amorphous HfO$_2$ film surface with an areal OH density of 6.7/nm², reaction O-H* + HfCp(NMe2)3 → O-Hf(C5H5)(NMe2)2* + HNMe2 (HfCp(NMe2)3 = (cyclopentadienyl)tris(dimethylamido)hafnium) at a full inhibitor layer of ethanol (bound by EtOH + OH* → C2H5O* + H2O; 5.9 per nm²), less one molecule per cell,, 1.19 nm² supercell, gas pressure 10 Pa by transition-state theory on HSE06-D3(BJ)//r2SCAN+rVV10 (remark: not checked against measurements; one patch of a glass that a learned potential made; with estimated vibrations) -> log10 of the net rate per site in s⁻¹ at 150 °C, ignoring competing reactions -24.4, log10 of the net rate per site in s⁻¹ at 250 °C, ignoring competing reactions -21.1, log10 of the net rate per site in s⁻¹ at 350 °C, ignoring competing reactions -18.9
AlMe2Cl adsorbed on W(110), with half a layer of O in threefold hollows (2×1), intact molecule, surface coverage 0.88 nm^-2 by r2SCAN+rVV10 (remark: at best metastable, as a reacted form is lower in r2SCAN+rVV10) -> total Bader charge summed over the adsorbate atoms, net of nuclear charge 0.20 e, Φ(with adsorbate) − Φ(without adsorbate) -0.28 eV